Simulation summary

Within optB88-vdW, a neutral Se vacancy (next to 2 Ta and 1 W) in TaWSe4 (space group Pmma) (24-atom cell, from the pure elements) (remark: doubtful: it includes the strain energy of another functional's geometry) is found to have a formation energy of 2.6 eV.

cubic Li$_{3}$SrNb$_{4}$O$_{12}$ (space group Im-3) was studied in r2SCAN+rVV10, where its density of states within about 0.4 eV of the Fermi level equals 0.147 states/eV per atom.

tetragonal HfNb$_{4}$N$_{5}$ (space group I4/m) was studied in HSE06, where its density of states within about 0.4 eV of the Fermi level equals 0.253 states/eV per atom.

rhombohedral In$_{6}$GaAs$_{7}$ (space group R3m) was studied in r²SCAN, where its lattice constant a equals 4.279 Å and its lattice constant c equals 73.35 Å.

HfV6Sn6 (space group P6/mmm) was studied in HSE06, where its computed band gap equals 0.0 eV.

TiNiCuAl (space group Imm2) was studied in vdW-DF-cx, where its density of states within about 0.4 eV of the Fermi level equals 0.515 states/eV per atom.

Within r²SCAN, Ti$_{\mathrm{V}}$ in rhombohedral Sc$_{3}$VRu$_{4}$ (space group R-3m) (1-in-4 replacement) is found to have a substitution energy of -0.7 eV.

rhombohedral ScCuOS (space group R-3m) was studied in HSE06, where its volume equals 14 Å³ per atom.

Within PBEsol, Mg2ZnSi (space group Amm2) is found to have a bulk modulus of 59 GPa.

Within PET-OMat-S (machine-learned potential), Cu substituting for Ag in SrMg9Ag2 (space group P6/mmm) (1 in 12) is found to have a substitution energy of 0.3 eV.

Sb$_{\mathrm{Fe}}$ in linzhiite (iron disilicide) (1-in-8 replacement) was studied in r²SCAN, where its density of states within about 0.4 eV of the Fermi level equals 0.223 states/eV per atom, its spin polarisation near the Fermi level equals 31.92 %, its net spin moment of the cell equals 5.903 μB and its largest spin moment on one atom equals 0.995 μB.

A (010) film of Sc3RhGaAl2Sn2 (about 12 Å thick ({10-10} on the underlying hexagonal axes), with Hf for the outermost Sc) was studied in BEEF-vdW, where its density of states within about 0.2 eV of the Fermi level equals 0.328 states/eV per atom.

Co substituting for Ni (site 3 of 3) in PtNi3O6 (space group R3) (1 in 12) was studied in HSE06, where its net spin moment of the cell equals 1 μB.

Within r2SCAN+D3(BJ), Te$_{\mathrm{As}}$ (site 1 of 2) in rhombohedral Al$_{7}$P$_{5}$As$_{2}$ (space group R3m) (1-in-8 replacement) is found to have a computed widest gap near the Fermi level of 1.621 eV and a computed gap between filled and empty levels of 0.000 eV.

Within r2SCAN+rVV10, trigonal W$_{2}$RuNi$_{2}$Si$_{4}$ (11-20) (space group P3m1) (3.9 Å thick film) (remark: doubtful: the average over energy may be far from the value at the Fermi level itself, and can even change the other way) is found to have a density of states within about 0.2 eV of the Fermi level of 0.640 states/eV per atom.

Sn$_{\mathrm{Hf}}$ (q = 0) (site 3 of 3) in trigonal Hf$_{3}$SnSSe$_{7}$ (space group P3m1) (36-atom cell, μ$_{i}$ = μ$_{i}$(pure element)) was studied in r2SCAN+D3(BJ), where its formation energy equals 3.8 eV.